First-principles data

A zinc–vacancy defect pair (ZnSi–VSi) in Si (silicon) (charge -2, spin 1, about C3v symmetry, nucleus: Si with 4 Si at 2.35 to 2.37 Å, 2.37 Å from the atom with the most spin, mean of 6 alike) was studied in PBEsol on HSE06 geometries, where its site spin magnetisation (Voronoi-cell integration) equals 0.039 electrons.
A fluorine–fluorine defect pair (F_i–F_i) in 4H-silicon carbide (4H polytype, charge -1, spin 1/2, about Cs symmetry, nucleus: F with 1 Si at 1.70 Å, part of the defect, 2.21 Å from the atom with the most spin, mean of 2 alike) was studied in HSE (remark: this charge is never the stable one), where its site spin magnetisation (Voronoi-cell integration) equals 0.044 electrons, its s contribution to the site's PAW-sphere spin magnetisation equals 0.003 electrons and its integrated p spin density inside the atomic PAW sphere equals 0.029 electrons.
Within DD-PBE0 on HSE06 geometries, a tin–fluorine defect pair (Sn_Si–F_i) in quartz (silicon dioxide) in P3221 (charge 0, spin 1/2, about C1 symmetry, nucleus: Si with 4 O at 1.60 to 1.62 Å, 3.98 Å from the atom with the most spin) (remark: HSE06, which gave the structure, may spread the hole too far) is found to have a site spin magnetisation (Voronoi-cell integration) of 0.000 electrons.
Within DD-PBE0 on HSE06 geometries, a titanium–vacancy defect pair (TiHf–VO) in m-hafnium dioxide (charge +1, spin 1/2, on the O site with 3 Hf at a mean 2.08 Å, about C1 symmetry, nucleus: Hf with 7 O at 2.06 to 2.27 Å, 3.32 Å from the atom with the most spin) is found to have a site spin magnetisation (Voronoi-cell integration) of 0.003 electrons.